Calculated properties

V5Ge in Cmmm, #65, (010) slab, 12.2 Å film / PBEsol / mean density of states in a window of roughly ±0.2 eV centred on EF: 1.221 states/eV per atom